## alpha-alumina, H in an interstitial position adjacent to N incorporated on the O sublattice (H<sub>i</sub>–N<sub>O</sub>), charge 0, C1 symmetry, local vibrational mode: the highest of 3, mainly a stretch of N-H
DFT (r2SCAN) results
change in harmonic wavenumber upon deuteration at the defect's H site: -917.6 cm-1
ratio of harmonic wavenumbers before and after replacing the H atom in the defect with deuterium: 1.372
change in harmonic vibrational frequency on ¹⁵N labelling of the ¹⁴N atom of the defect: -6.8 cm-1

## low quartz (silica), C incorporated on the O sublattice adjacent to B incorporated on the Si sublattice (CO–BSi), charge 0, C1 symmetry, local vibrational mode: the 3rd highest of 3, in a phonon gap
DFT (r2SCAN) results
remark: its lab check passed, but had no case like this; may lie within the host's longitudinal optical band
harmonic vibrational frequency shift on substituting ¹⁰B for the defect's ¹¹B: 5.8 cm-1
Δω<sub>harm</sub> (¹²C→¹³C at defect C): -0.7 cm-1

## 4H-silicon carbide, H in an interstitial position adjacent to antisite C on the Si sublattice (H<sub>i</sub>–C<sub>Si</sub>), 4H polytype, charge 0, Cs symmetry, local vibrational mode: the 2nd highest of 5, a bend or wag of H across its bond to C
DFT (r2SCAN) results
Δω<sub>harm</sub> (¹²C→¹³C at defect C): -0.7 cm-1
change in harmonic vibrational frequency when carbon-13 replaces one carbon-12 atom 1.10 Å from the defect's hydrogen: -8.4 cm-1

## wurtzite GaN (P63mc), In on Ga's site next to interstitial H, charge +1, Cs symmetry, local vibrational mode: the 4th highest of 6, mostly of atoms other than the defect's H, in a phonon gap
DFT (r2SCAN) results
remark: its lab check passed, but had no case like this
Δω<sub>harm</sub> (¹⁴N → ¹⁵N at an N site 1.03 Å from the defect H): -11.8 cm-1

## HfZrO4 (Pc), C on O's site next to N on O's site, polar orthorhombic phase, Hf and Zr in alternate (001) planes, charge +1, at a 4-fold site of O, C1 symmetry, local vibrational mode: the only one, mainly a stretch of N-C
DFT (r2SCAN) results
remark: its lab check passed, but had no case like this
change in harmonic vibrational frequency on ¹⁵N labelling of the ¹⁴N atom of the defect: -21.2 cm-1
Δω<sub>harm</sub> (¹²C→¹³C at defect C): -29.0 cm-1

## m-hafnium oxide, interstitial O adjacent to Sn incorporated on the Hf sublattice (O<sub>i</sub>–Sn<sub>Hf</sub>), charge +1, C1 symmetry, local vibrational mode: the only one, mainly a stretch of O-O
DFT (r2SCAN) results
remark: its lab check passed, but had no case like this
isotopic shift in harmonic frequency when the defect's ¹⁶O is replaced by ¹⁸O: -22.5 cm-1
harmonic ¹⁶O → ¹⁸O isotope shift for an O atom 1.40 Å from the defect O atom: -27.2 cm-1

## beta-Si3N4 (P63/m), C on Si's site next to a vacancy of N, charge +1, Cs symmetry, local vibrational mode: the highest of 2, mainly a stretch of N-C
DFT (r2SCAN) results
Δω<sub>harm</sub> (¹²C→¹³C at defect C): -31.2 cm-1
Δω<sub>harm</sub> (¹⁴N → ¹⁵N at an N site 1.38 Å from the defect C): -9.8 cm-1

## aluminum nitride, H in an interstitial position adjacent to an Al vacancy (H<sub>i</sub>–V<sub>Al</sub>), charge 0, Cs symmetry, local vibrational mode: the highest of 3, mainly a stretch of N-H
DFT (r2SCAN) results
remark: the ground state's spin is unsure
change in harmonic wavenumber upon deuteration at the defect's H site: -903.3 cm-1
ratio of harmonic wavenumbers before and after replacing the H atom in the defect with deuterium: 1.370
Δω<sub>harm</sub> (¹⁴N → ¹⁵N at an N site 1.03 Å from the defect H): -7.0 cm-1

## silicon, F in an interstitial position adjacent to C in an interstitial position (F<sub>i</sub>–C<sub>i</sub>), charge 0, Cs symmetry, local vibrational mode: the 3rd highest of 3, mainly a stretch of Si-F
DFT (r2SCAN) results
Δω<sub>harm</sub> (¹²C→¹³C at defect C): -0.9 cm-1
harmonic frequency shift on substituting ³⁰Si for ²⁸Si at a neighboring site 1.65 Å from the defect F atom: -8.5 cm-1